Simulation summary

At the WC level, a PtYP(11-20) slab in No. 187 (10.2 Å thick film) shows a mean density of states in a window of roughly ±0.2 eV centred on E_F of 0.348 states/eV per atom.

According to r2SCAN meta-GGA, Te substituting for Cl (site 1 of 3) in Ru2Cl5Br in Amm2 (1 in 20) has a mean density of states in a window of roughly ±0.4 eV centred on E_F of 0.617 states/eV per atom.

At the r²SCAN+D3(BJ) level, a Sn dopant on a Nb site (site 2 of 5) in Al2Nb5TiC4 in No. 156 (1 of 20 replaced) shows a mean density of states in a window of roughly ±0.4 eV centred on E_F of 0.323 states/eV per atom.

At the DFT (PBEsol) level, the (010) surface of Sr2IrAuIn4 in Amm2 (6.7 Å film) (remark: doubtful) shows a mean density of states in a window of roughly ±0.2 eV centred on E_F of 0.653 states/eV per atom.